First-principles data

crystal & case & functional & remark & result \\
\hline
free-standing (011) slab of nonpolar orthorhombic (Pbcn) ZrO2 with 8 cation layers & indexed on a 5.0 × 5.6 × 5.2 Å cell, with 3 H2O taken up on each face per 38 Å² cell & LDA on r2SCAN+rVV10 geometries & not checked against measurements; the Pbcn crystal isn't quite a minimum; sensitive to the arrangement of H & magnitude of the vacuum-level offset between the two faces 0.50 eV \\
slab model of the monoclinic HfO2 (-111) surface (P21/c, free-standing, 8 cation layers) & with 4 H2O taken up on each face per 44 Å² cell & r2SCAN+rVV10 & not checked against measurements; some molecules are loosely bound and turn easily; sensitive to the arrangement of H & magnitude of the vacuum-level offset between the two faces 0.00 eV; IE shift vs. bare film (from bulk Ev, avg. of both faces) -1.81 eV \\
slab model of the monoclinic Hf0.5Zr0.5O2 (-111) surface (P21/c, free-standing, 5 cation layers) & Hf and Zr in alternate planes, with 4 H2O taken up on each face per 44 Å² cell & PBEsol on r2SCAN+rVV10 geometries & not checked against measurements; some molecules are loosely bound and turn easily; sensitive to the arrangement of H & magnitude of the vacuum-level offset between the two faces 0.02 eV \\